Computed values

At the DFT (PBEsol) level, La₄N₂S₃ (C2/c) shows a lowest ω_opt(Γ) (< 0 if imaginary) of 71.57 cm⁻¹, an average ε_∞ of 7.307 and a direction-averaged n(0) of 2.703. At the SG4 level, Mg₂Sc₂Cu₃Zn (P4̄m2) shows a density of states within about 0.2 eV of the Fermi energy of 0.633 states/eV per atom. According to SCAN+rVV10, FrRbCuAgTe₂ (C2/m) (remark: doubtful: it includes the strain energy of another functional's geometry) has an enthalpy of mixing ΔH_mix from the P3̄m1 end members FrRbAg₂Te₂ and FrRbCu₂Te₂ of 5.655 meV atom⁻¹. According to DFT (r2SCAN), SrMg₄Ge₃ (P4/mmm) has an a-axis lattice constant of 4.533 Å, a lattice parameter c of 8.763 Å, a crystallographic density D_x of 3.714 g/cm3 and a nearest-neighbor distance averaged over all atoms of 2.779 Å.